Simulation summary

compound, symmetry, system, method, remark, result
chalcopyrite CdGeP2, I-42d, "Ta substituting for Ge, 1 in 8", DFT-LDA, doubtful: it includes the strain energy of another functional's geometry, substitutional energy 0.7 eV
YCuIn, P31m, "Au substituting for Cu (next to 3 In and 6 Y), 1 in 9", DFT (r2SCAN), -, substitutional energy -1.2 eV
hexagonal Sc2AsTe(11-20), P63/mmc, 3.9-Å-thick slab, DFT (r2SCAN), -, work function φ 4.1 eV
florenskyite (TiFeP), -, "(001) facet, 10.1-Å-thick slab", PET-OMat-S (machine-learned potential), -, surface energy 2.4 J m-2
trigonal SnGe2Te3, P3m1, "Sb-for-Te substitution (Sb_Te) (site 3 of 3), Sb doping level: 8.33%", hybrid DFT (HSE06), -, calculated maximum bandgap in the neighbourhood of the Fermi energy 0.302 eV; calculated HOMO-LUMO energy gap ΔEHL 0.000 eV
monoclinic In2Po5, C2/m, "two-dimensional (2D) nanosheet, 2-layer stack", HSE06+D3, -, calculated min. direct gap 1.409 eV
tetragonal MgIn5Se8, I-4m2, -, SOGGA11, -, DOS within ~0.4 eV of EF 0.248 states/eV per atom
hexagonal MgZr3C2, P63/mmc, "B-for-C substitution (B_C), 1 out of 12", DFT-LDA, doubtful: it includes the strain energy of another functional's geometry, substitutional energy 1.1 eV
tetragonal Sc10SnSiSe8, P4/m, -, WC, -, DOS within ~0.4 eV of EF 0.505 states/eV per atom
tetragonal Ir2Ni(001), I4/mmm, 16.2-Å-thick slab, vdW-DF3-opt1, -, work function φ 5.9 eV
monoclinic V2Sn2S3Se5, Cm, -, rVV10, -, mean interlayer distance 5.889 Å
tetragonal Nb4CrN5(001), I4/m, 6.5-Å-thick slab, DFT (PBEsol), -, net magnetic moment μ 0.2 μB/atom